Calculated properties

Pb5GeSi2 in Cm by DFT (PBE) → average DOS within approximately ±0.2 eV of the Fermi level 0.210 states/eV per atom
In2SeS in P-6m2, +2% equibiaxial strain in (0001), other strain components zero by vdW-DF-C09 → computed E_gap 0.16 eV
In4Br7 in R-3m by PET-MAD-S 1.6 (machine-learned potential) → formation energy -1.01 eV/atom
C15 TaV2 in Fd-3m by DFT (r2SCAN) → average DOS within approximately ±0.2 eV of the Fermi level 1.296 states/eV per atom
SrAl2NbO6 in I-42m by DFT (PBEsol) → formation energy -2.73 eV/atom
Cs2IBr in R-3m by GW (G₀W₀@PBE) → computed E_gap 6.15 eV
KYSn2O6 in Amm2 by DFT (r2SCAN) (remark: doubtful) → mean nearest-neighbor separation 2.132 Å, lattice constant a 8.098 Å, lattice constant b 5.674 Å, unit cell dimension c 5.768 Å, average of the 6 shortest interatomic distances from the Sn site 2.042 Å
wurtzite MgTe in P6_3mc, biaxial ε∥ = +0.5%, (0001) plane by DFT (PBE) → lowest zone-centre optic mode frequency (negative when imaginary) 39.97 cm⁻¹, direction-averaged optical dielectric constant 5.540, long-wavelength index of refraction (isotropic average) 2.354, Δn (ne − no) 0.024